Computed values

Compound; Space group; Method; Remark; Relative energy vs. the Pm polymorph [meV atom⁻¹]
2H-SiGe; -; DFT-r2SCAN; doubtful: it includes the strain energy of another functional's geometry; 20.03
orthorhombic Zr2N2O; Pnma; MACE-MPA-0 (machine-learned potential); -; -19.80
cubic RuCo; Pm-3m; RPBE; doubtful: it includes the strain energy of another functional's geometry; 152.1
cubic K2TaNbO6; Fm-3m; DFT-PBEsol; -; 1.69
hexagonal PtAu; P-6m2; DFT-PBE; doubtful: it includes the strain energy of another functional's geometry; -8.73
MgCuO2; R-3m; MACE-MPA-0 (machine-learned potential); -; -16.03
In3GaN4; P63mc; SCAN; doubtful: it includes the strain energy of another functional's geometry; -18.53
zinc-blende germanium carbide; -; AM05; doubtful: it includes the strain energy of another functional's geometry; -347.9
tetragonal BTO; -; DFT (LDA); doubtful: it includes the strain energy of another functional's geometry; 0.47
tetragonal HgZnTe2; P-4m2; PET-OMat-S (machine-learned potential); -; -176.1
trigonal MgZnO2; P3m1; DFT-PBEsol; -; -1.38
trigonal GaAlN2; P3m1; MACE-MPA-0 (machine-learned potential); -; 3.92